We ran r2SCAN, for the best-conducting or the mean polarisation on BaLaO2 in I41/amd, tetragonal and found that its energy of the lowest-lying plasmon mode for the most conducting or the mean polarization is 2.15 eV.

When Ca6Ta7N14 in P-1 is calculated with r2SCAN, for the best-conducting or the mean polarisation, the energy of the lowest-lying plasmon mode for the most conducting or the mean polarization is 1.77 eV.

When ZrSiSe in P4/nmm, tetragonal is calculated with r2SCAN, for the best-conducting or the mean polarisation (remark: above a zero of ε1 at 1.05 eV that is too damped to count), the energy of the lowest-lying plasmon mode for the most conducting or the mean polarization is 19.69 eV.

We ran r2SCAN, for the best-conducting or the mean polarisation on LiSc2Cu in F-43m, cubic (remark: above a zero of ε1 at 3.48 eV that is too damped to count) and found that its energy of the lowest-lying plasmon mode for the most conducting or the mean polarization is 7.16 eV.

We ran r2SCAN, for the best-conducting or the mean polarisation on CaSc3O2N2 in Cmmm and found that its energy of the lowest-lying plasmon mode for the most conducting or the mean polarization is 1.92 eV.

We ran r2SCAN, for the best-conducting or the mean polarisation on Mn2Cu4Ga9 in P-3m1, trigonal and found that its energy of the lowest-lying plasmon mode for the most conducting or the mean polarization is 14.53 eV.

When ZrNbS4 in P-3m1, trigonal is calculated with r2SCAN+rVV10, for the best-conducting or the mean polarisation (remark: above a zero of ε1 at 0.96 eV that is too damped to count), the energy of the lowest-lying plasmon mode for the most conducting or the mean polarization is 8.59 eV.

When SrCuPF in P4/nmm, tetragonal is calculated with r2SCAN+rVV10, for the best-conducting or the mean polarisation (remark: above a zero of ε1 at 1.04 eV that is too damped to count), the energy of the lowest-lying plasmon mode for the most conducting or the mean polarization is 11.13 eV.